First-principles data

compound, case, method, interatomic distance R(Co-C) for the bond cleaved during the reaction [Å], Mayer bond index of the Co-C bond that the reaction cleaves, interatomic distance R(Al-I) for the bond cleaved during the reaction [Å], Mayer bond index of the Al-I bond that the reaction cleaves, Co–I distance (bond formed in the reaction) [Å], cobalt-iodine bond order from Mayer analysis for the bond that the reaction forms
"gas-phase ligand-exchange intermediate (reactants Co(CH2CHCH2)(CO)3 + AlI3, products CoI(CO)3 + Al(CH2CHCH2)I2)", "singlet spin state, old bonds retained alongside the new", ωB97X-V, 2.12, 1.10, 2.69, 0.63, 2.61, 0.62